First-principles data

## otherwise hydrogen-terminated Si(110) surface, band of the Si-H stretch of SiH bonded to Ge and two Si (one mode per cell) at the reacting site after the step Br* + H* → HBr(g) (at two bonded surface atoms (Ge-Br and Ge-H)), 1.3 nm² supercell
r2SCAN+rVV10 results
remark: not checked against measurements; the product may have lower forms
infrared band strength per cell for out-of-plane polarisation: 5.1 km/mol

## Ru in P63/mmc, in shear on (10-11) along [-12-10], other stresses relaxed
r²SCAN results
remark: not checked against measurements; approximate; only a few wavevectors were tested
σ_true at first loss of stability (by phonon softening): 20.1 GPa
engineering shear strain at the onset of instability: 11.4 %

## amorphous In-Ga-Zn oxide (In:Ga:Zn = 2:1:2), In atom (neighbours O at 2.07, 2.13, 2.20 and 2.21 Å; H at 1.83 Å; nearest metal Ga at 2.94 Å; 1.83 Å from the defect) at interstitial H (charge -1; as H on metal; nearest metals In at 1.8 Å, In at 2.0 Å, Zn at 2.4 Å, Zn at 2.7 Å and In at 3.2 Å)
r2SCAN ΔSCF results
remark: not checked against measurements; a learned potential made the glass; usually not the lowest form at this charge; without the cell's charged background, about 0.2 eV higher per unit of positive charge
In 3d chemical shift in binding energy, referenced to the average of all In sites in the defect-free film: 0.01 eV

## CuAu-I ordered InGaAs2 in P-4m2, As on Ga's site, net spin 0 μB at charge +2 and 1 μB at charge +1
DD-r2SCAN results
remark: such barriers missed their lab check, and real ones can be far lower
classical barrier to electron trapping by the defect in charge state +2, from configuration-coordinate curves: 0.11 eV
Marcus barrier height for electron trapping at the defect with charge +2: 0.11 eV
classical thermal barrier for hole capture from the 1D configuration-coordinate model, starting charge state +1: 0.00 eV
non-radiative hole-capture barrier by Marcus theory, starting from charge state +1: 0.00 eV

## SiCl4 on Si-terminated C54 TiSi2(111) with preadsorbed CH3 (8.8 nm⁻²), 1.36 nm² surface supercell
r2SCAN+rVV10//rev-vdW-DF2 results
remark: the same calculation in rev-vdW-DF2 missed its lab check on clean surfaces; the surface itself rearranges; may include a further rebuilding of the surface
adsorption energy ΔE_ads (exothermic negative): -0.37 eV
ΔE_ads relative to the clean surface (positive = weaker adsorption): 0.02 eV

## Mn impurity at the Σ27 (115)/[1-10] symmetric tilt grain boundary in fcc Cu, substitutional solute on the Cu site, 1.0 atoms nm⁻²
LDA + Landauer transport results
remark: the same calculation in r2SCAN missed its lab check on pure metals' clean boundaries; may depend on the cell's size; what a magnetic solute adds depends strongly on the functional; may not be converged; the boundary changed form in its last relaxation
added area-specific resistance vs. the undoped boundary: 0.043 fΩ m²
ASR (area-specific resistance): 0.162 fΩ m²
average probability of electron reflection: 15.5 %
specific Landauer conductance (per unit area): 0.9575 ×10¹⁵ S/m²

## amorphous In-Ga-Zn oxide (In:Ga:Zn = 3:1:2), Ga atom (bonded to 4 O; 3.66 Å from the defect) at an O vacancy holding two H (charge +2; as one H on metal and a hydroxyl; the missing O was bonded to 1 In and 2 Zn; nearest metals Zn at 1.9 Å, Zn at 2.0 Å, In at 2.1 Å, In at 3.3 Å and Ga at 3.4 Å)
r²SCAN results
remark: not checked against measurements; a learned potential made the glass; without the cell's charged background, about 0.2 eV higher per unit of positive charge; with the core hole its sign may differ
ΔEB(Ga 1s, initial state) with respect to the pristine-film Ga average: 0.43 eV
change in the atom's initial-state Ga 1s binding energy on introducing the defect: 0.02 eV

## amorphous oxide of In and Zn in the atomic ratio 2:1, O atom (bonded to 3 In and 1 Zn; 2.75 Å from the defect) at an O vacancy holding one H (charge +1; as H on metal; the missing O was bonded to 3 In and 1 Zn; nearest metals In at 2.1 Å, Zn at 2.4 Å, In at 2.6 Å, In at 2.7 Å and In at 3.0 Å)
r²SCAN results
remark: such values missed their lab check; a learned potential made the glass; includes a lasting rearrangement of the glass
¹⁷O quadrupolar coupling constant C_Q: 0.57 MHz
η (EFG): 0.88

## O-Hf3 dangling bond near the amorphous-HfO2/monolayer-MoS2 heterointerface, 1.4 Å into the amorphous HfO2 from interface 2, total charge 0, reaction: O-H → bare O + H on a nearby anion
r2SCAN+rVV10 results
remark: one path at one site in one model; only H's modes are counted; not checked against measurements
zero-point energy correction to the forward activation energy, with hydrogen: -0.117 eV
ΔZPE of the forward barrier for D: -0.083 eV
zero-point contribution to the barrier of the back reaction with hydrogen: -0.129 eV
zero-point correction to the reverse barrier with deuterium: -0.091 eV
ZPE(final state) − ZPE(initial state), H isotope: 0.012 eV
ΔE_ZPE (reaction, D): 0.009 eV

## 4H-SiC in P63mc, Cd on Si's site, 4H polytype, hexagonal (h) Si site, charge +1, 3 unpaired electrons, no free-carrier scattering, 1e20 defects/cm³
PBEsol (partly with r2SCAN force constants) + T-matrix and Boltzmann transport results
remark: the same calculation in r2SCAN missed its lab check on dopants that give free carriers; the defect's scattering is probably a little low; leaves out scattering by the defect's spin or reorientation; from a small supercell, whose images affect the defect strongly; sensitive to a small gap between the defect's levels
mean inverse phonon lifetime at 2 THz from defect-induced force-constant changes alone: 0.38 ns⁻¹
mean inverse phonon lifetime at 3 THz from defect-induced force-constant changes alone: 2.0 ns⁻¹
mean inverse phonon lifetime at 4 THz from defect-induced force-constant changes alone: 6.8 ns⁻¹
mean inverse phonon lifetime at 6 THz from defect-induced force-constant changes alone: 92 ns⁻¹
mean inverse phonon lifetime at 8 THz from defect-induced force-constant changes alone: 120 ns⁻¹
mean inverse phonon lifetime at 12 THz from defect-induced force-constant changes alone: 85 ns⁻¹

## monoclinic ZrO2 in P21/c, Mg_Zr-C_O, charge -1, spin 1/2, on the O site with 3 Zr at a mean 2.09 Å, about C1 symmetry, nucleus: Zr with 6 O at 2.05 to 2.29 Å and 1 C at 2.61 Å, 2.61 Å from the atom with the most spin
HSE06 results
remark: this charge is never the stable one; the isotropic part is numerically unsure by about 3 MHz; the isotropic part lacks core polarization
A(⁹¹Zr) principal value (smallest in magnitude): -56.2 MHz
⁹¹Zr hyperfine interaction tensor eigenvalue of second-largest magnitude: -57.4 MHz
A(⁹¹Zr) principal value (largest in magnitude): -85.0 MHz

## V/o-Hf0.5Zr0.5O2/V stack in short circuit ((001)-oriented Pca2_1 film, (110)-oriented metal), 8 cation planes thick, ordered alloy, bcc V strained to fit the film, abrupt single-domain model, polarization counted from cubic fluorite, polarized from bottom to top, with one O moved from the film's outermost layer into the electrode at the bottom interface, one per 79 Å², neutral cell, planes counted from the interface that the polarization points away from
r2SCAN+rVV10 results
remark: not checked against measurements
mean net Bader charge on the cations of cation layer 7: 2.65 e
mean net Bader charge on the cations of cation layer 8: 2.07 e

## H_i in a-Ga-Sn-O (Ga:Sn = 1:1), Fermi level at the conduction band minimum (CBM), statistics over 12 possible electron trap sites
r²SCAN results
remark: a learned potential made the glass; not checked against measurements
percentage of sites with q = +1 as the lowest-energy charge state: 100 %

## α-quartz SiO2(0001) with 9.7 F per nm², after replacing 1.4 O per nm² by 2 F each, removal of one surface atom as SiF4(g), surface unit cell of 1.44 nm²
HSE06//r2SCAN+rVV10 results
remark: not checked against measurements; an upper bound
lowest removal energy found among the sites, with any ligands supplied by the surface: 1.46 eV

## diamond (Fd-3m) with Sn on 1.56% of the C sites (2.8×10²¹ cm⁻³), periodic array of neutral dopants, at the undoped r2SCAN lattice, no spin-orbit coupling
HSE06 on r2SCAN geometries results
remark: not checked against measurements
number of delocalized host-band carriers per dopant atom: 0.00
calculated bandgap of the undoped material: 5.295 eV

## hafnon (HfSiO4), N_O-N_O, charge +1, spin 1/2, about C1 symmetry, nucleus: N with 1 N at 1.37 Å, 1 Si at 1.76 Å and 2 Hf at 2.25 to 2.39 Å, part of the defect, 1.37 Å from the atom with the most spin
HSE06 results
remark: a lower, rearranged state exists
¹⁴N isotropic hyperfine coupling constant: 11.5 MHz
¹⁴N anisotropic hyperfine constant b (A∥ = a + 2b): 12.5 MHz
¹⁴N quadrupole coupling constant e²qQ/h: 4.31 MHz
quadrupole asymmetry parameter: 0.83
spin-up minus spin-down electron count in the atom's Voronoi cell: 0.234 electrons
atomic s spin population ρs (PAW sphere): 0.007 electrons

## α-Al2O3 in R-3c, Si on Al's site next to interstitial O, charge -3
r²SCAN results
remark: such values missed their lab check, which had only other elements
Al 2p binding energy shift relative to defect-free bulk in the initial-state approximation (single atom 1.8 Å from the defect centre): -0.80 eV
Al 2p binding energy shift relative to defect-free bulk in the initial-state approximation (single atom 1.9 Å from the defect centre): -0.83 eV
Al 2p binding energy shift relative to defect-free bulk in the initial-state approximation (single atom 2.0 Å from the defect centre): -1.25 eV
Al 2p binding energy shift relative to defect-free bulk in the initial-state approximation (single atom 3.1 Å from the defect centre): -0.93 eV
Al 2p binding energy shift relative to defect-free bulk in the initial-state approximation (single atom 3.2 Å from the defect centre): -0.97 eV
Al 2p binding energy shift relative to defect-free bulk in the initial-state approximation (single atom 3.8 Å from the defect centre): -0.46 eV

## amorphous multicomponent oxide with In, Ga and Zn cations in a mole ratio of 10:1:1, O atom (bonded to 3 In and 1 Zn; 3.85 Å from the defect) at an O vacancy with one H 3.1 Å away (charge -1; as H on metal; the missing O was bonded to 4 In; the metals nearest to the vacant site are In at 1.7 Å, In at 1.9 Å, In at 2.2 Å, In at 3.1 Å and In at 3.7 Å)
HSE06 on r2SCAN geometries results
remark: such values missed their lab check; a learned potential made the glass; it may ionize in a larger cell; metals trap two of the electrons, and in HSE06 such forms are almost never as stable as charge +1
¹⁷O quadrupolar coupling constant C_Q: -3.05 MHz

## low-density a-InGaZnO4 model with ρ = 4.75 g·cm⁻³, H atom (no metal; nearest O at 2.59 and 3.43 Å; H at 0.747 Å) at an O vacancy with two H 3.0 Å away (charge +1; as H2; the missing O was bonded to 1 Ga and 2 Zn; the metals nearest to the vacant site are Ga at 1.8 Å, Zn at 2.6 Å, Zn at 2.8 Å, In at 3.1 Å and Ga at 3.7 Å)
HSE06 on r2SCAN geometries results
remark: not checked against measurements; a learned potential made the glass; the structure isn't a minimum in HSE06; this form is never the stable one in HSE06
¹H a_iso: 3.2 MHz
¹H hyperfine coupling tensor principal component (smallest in magnitude): 1.7 MHz
¹H A-tensor principal value (middle by absolute value): 2.2 MHz
largest-magnitude eigenvalue of the ¹H hyperfine matrix: 5.6 MHz

## polar orthorhombic (Pca21) HfO2 with C on 1.56% of the anion sites and compensating vacancies on 1.56% of the O sites, stress-free, Hf32CO62 cell
r2SCAN+rVV10 results
remark: not checked against measurements
a-axis lattice constant: 5.210 angstrom
unit-cell parameter b: 5.038 angstrom
c-axis lattice constant: 5.064 angstrom

## the reaction Al(C2H5)Cl2* → AlCl2* + C2H5* on Al-terminated NiAl(100)
harmonic transition-state theory on rev-vdW-DF2 results
remark: this method missed its lab check on barriers
base-10 logarithm of the forward reaction rate constant in s⁻¹ at 200 °C: 6.0
base-10 logarithm of the forward reaction rate constant in s⁻¹ at 300 °C: 7.1
base-10 logarithm of the forward reaction rate constant in s⁻¹ at 400 °C: 7.8
log10 of the reverse reaction rate per site in s⁻¹ at unit coverages and 300 °C: 7.2
base-10 logarithm of the reactive sticking coefficient at 300 °C: 0.0

## the aqueous cleavage of the Zr-N bond of ZrF3-NH2 (a cluster model of the oxidised surface of a nitride of Zr) by H2O2 (keeping its O-O bond), 3 further explicit waters, etchant at 1 mol/L, a path on which the metal first binds the new group
r2SCAN-D4/SMD//B3LYP-D4 results
remark: this method missed its lab check; includes the metal's uptake of water; the metal may hold too few waters
ΔGRC relative to isolated reactants (T = 25 °C): -141.5 kJ mol⁻¹
ΔG of TS1 for Zr-O bond formation at 25 °C with respect to the separate reactants: -124.7 kJ mol⁻¹
ΔG of the first intermediate (bond unbroken, new non-aqua ligand on the metal) vs. separated reactants at 25 °C: -130.4 kJ mol⁻¹
free energy at 25 °C of the second activated complex (3 hydrogen transfers) relative to the sum of the individual reactant free energies: -123.8 kJ mol⁻¹
Gibbs free energy of the second intermediate (bond intact, new non-water ligand on the metal) relative to the separated reactants at 25 °C: -166.8 kJ mol⁻¹
free energy at 25 °C of the third activated complex (cleavage of the Zr-N bond) with the separated reactants taken as zero: -115.2 kJ mol⁻¹

## antipolar Pbca-HfO2 with 6.25% of the host cations replaced by cerium, epitaxially strained to the (001) plane of the polar phase at +3% biaxial strain, in its own lowest-energy orientation, single Hf30Ce2O64 SQS
r2SCAN+rVV10 results
cell volume normalised by the number of cation sites: 34.45 Å³
σin-plane, mean (+ tensile, − compressive): 11.5 GPa

## solid Zr(C12H28N2Si2)2 (C12H28N2Si2 has SMILES C[Si](C)(C)[N-]C1CCCCC1[N-][Si](C)(C)C), molecular crystal, space group P31, 3 formula units per primitive cell
rev-vdW-DF2 results
remark: this method missed its lab check on differences between like compounds; this functional's sublimation energies depend on the pseudopotentials
vibrationless sublimation energy Δ_subE at 0 K: 147.3 kJ mol⁻¹
latent heat of sublimation at 298 K, estimated by subtracting 2RT from the static energy: 142.3 kJ mol⁻¹
crystal dissociation energy into unrelaxed monomers: 151.0 kJ mol⁻¹
ΔE_relax (isolated molecule, crystal geometry → optimized geometry): -3.7 kJ mol⁻¹

## amorphous In-Ga oxide (In:Ga = 1:1), O atom (bonded to 2 In and 1 Ga; to 1 In and 2 Ga without the defect; 3.84 Å from the defect) at an O vacancy holding one H (charge -1; as H on metal; the missing O was bonded to 3 In and 1 Ga; nearest metals Ga at 1.9 Å, In at 2.4 Å, In at 2.6 Å, In at 2.7 Å and In at 3.1 Å)
HSE06 on r2SCAN geometries results
remark: such values missed their lab check; a learned potential made the glass; it may ionize in a larger cell; metals trap two of the electrons, and in HSE06 such forms are almost never as stable as charge +1; includes a lasting rearrangement of the glass
¹⁷O quadrupolar coupling constant C_Q: 5.13 MHz

## gas-phase ion-pair formation e⁻ + Sc(NH2)(OiPr)2 → Sc(OiPr)2⁺ + NH2⁻ + e⁻
PBE0-D3(BJ)//ωB97X-D3(BJ) results
remark: not checked against measurements
thermochemical threshold at 0 K: 9.07 eV

## amorphous multicomponent oxide with In, Ga and Zn cations in a mole ratio of 2:1:1, In atom (bonded to 5 O; 3.99 Å from the defect) at an O vacancy holding one H (charge -1; as H on metal; the missing O was bonded to 1 Ga and 2 Zn; nearest metals Zn at 1.6 Å, Ga at 1.6 Å, Zn at 2.6 Å, Zn at 2.7 Å and Zn at 3.4 Å)
HSE06 on r2SCAN geometries results
remark: such values missed their lab check, which had only other elements; a learned potential made the glass; it may ionize in a larger cell; metals trap two of the electrons, and in HSE06 such forms are almost never as stable as charge +1
indium-115 quadrupolar coupling C_Q: -162 MHz

## an In dangling bond (backed by two As and two O) near the interface of Al2O3 on In-terminated InAs(001), 1.0 Å into the InAs from interface 1, the upper cation-terminated (001) face of InAs against Al2O3, total charge 0, reaction: In-H → bare In + H in a nearby bond
HISS + transition-state theory with a kT/h prefactor results
remark: one path at one site in one model; the atom ends bonded to another, not bare; the bonds that change differ from those named; an end point may not be fully relaxed; more than one step, with one saddle converged; HSE06 and r2SCAN have different tops; not checked against measurements
log10 of the ZPE-corrected reverse rate constant in s⁻¹ at 125 °C: -0.4
log10 of the ZPE-corrected reverse rate constant in s⁻¹ at 400 °C: 5.3

## a-Al2O3 on a-InGaZnO4, O atom (bonded to 1 Al at 1.77 Å, 1 Ga at 1.94 Å and 1 In at 2.19 Å; 2.3 Å from the defect's centre; 0.2 Å into the amorphous InGaZnO4 from the interface) at an O vacancy (charge 0; 0.2 Å into the amorphous InGaZnO4 from the interface) in a stack
r2SCAN ΔSCF on HSE06 geometries results
remark: atoms' shifts narrowly missed their lab check; one small model of the interface
O 1s core-level shift (CLS) referenced to the same atom in the defect-free cell: -0.12 eV

## β-Ga2O3 (010) surface without adsorbates, surface Ga atom (bonded to 3 O, and to Cl of the adsorbate; 0.1 Å above the adsorbate-free surface's top heavy atom; one of 2 alike) beside the adsorbed product of the step TiCl4 → TiCl3* + Cl*, adsorption density 0.73 nm⁻²
PBEsol ΔSCF on r2SCAN+rVV10 geometries results
remark: its lab check passed, but had no case like this; the surface is metastable, as it has a lower form; the product may have lower forms
Ga 2p3/2 BE shift from the substrate signal: 0.08 eV

## a free-standing (011) film of 8 cation layers cut from polar orthorhombic (Pca21) HfO2, polar axis c, with 1 × (O replaced by N on the positive face and O replaced by F on the negative face) per 37 Å² cell
HSE06 on r2SCAN+rVV10 geometries results
remark: not checked against measurements; the bare film is only metastable
energy change from the bare film (per pair of charges put on the faces, taking up HF and NH3 and giving off H2O, negative if favorable): -0.105 eV
ionization potential change ΔI compared with the bare slab (bulk valence band top to vacuum level, both faces averaged): 0.19 eV

## Ni2Si in Pnma, Cd diffusion by exchange with a vacancy, Ni sublattice, paired with V_Ni, lattice parameters b < a < c
PBEsol on r2SCAN geometries results
remark: not checked against measurements
solute–vacancy binding energy (positive = attractive): 0.36 eV